{"compound": "Sc2TiSiO7", "space_group": "Cm", "method": "LAK", "conduction-band effective mass [m₀]": 3.21}
{"compound": "AlInN₂", "space_group": "P4/mmm, #123", "method": "r²SCAN+D3(BJ)", "calculated band gap [eV]": 1.89, "experiment": "Al0.5In0.5N (alloy, wurtzite, P63mc): optical gap = 2.56 eV (film, sputtered on sapphire, degenerate n-type 10^20-10^21 cm-3, Burstein-Moss shifted)"}
{"compound": "Sb2SeSI2", "space_group": "Pmc21", "method": "r²SCAN+rVV10", "remark": "doubtful", "directional harmonic mean hole mass ⟨1/mh*⟩⁻¹ [m₀]": 0.811}
{"compound": "In4N2PSb", "space_group": "P1", "system": "neutral P vacancy, 32-atom cell", "method": "DFT (r2SCAN)", "density of states within about 0.4 eV of the Fermi energy [states/eV per atom]": 0.129}
{"compound": "Be6TeS5", "space_group": "Cm", "method": "PET-MAD-S 1.6 (machine-learned potential)", "shear modulus (VRH average) [GPa]": 61.17, "isotropic Young's modulus in the Voigt–Reuss–Hill (VRH) scheme [GPa]": 149.8, "maximum phonon frequency at Γ (simulation cell) [cm⁻¹]": 613.9, "mixing energy relative to BeS and BeTe in the F-43m structure [meV/atom]": 52.62, "Poisson's ratio νH in the Hill approximation": 0.225, "longitudinal sound speed in the polycrystalline material [km/s]": 7.529}
{"compound": "W2MoTeS3Se2", "system": "sheet", "method": "WC", "remark": "doubtful", "directional harmonic mean hole mass ⟨1/mh*⟩⁻¹ [m₀]": 0.525}
{"compound": "MgInPO₅", "space_group": "P2₁/c, #14", "method": "RPBE", "remark": "doubtful: it includes the strain energy of another functional's geometry", "formation energy per atom [eV/atom]": -2.04}
{"compound": "NbPS", "space_group": "Immm, #71", "system": "(0 0 1) surface plane, slab thickness = 17.8 Å", "method": "DFT-LDA", "vacuum work function [eV]": 5.30}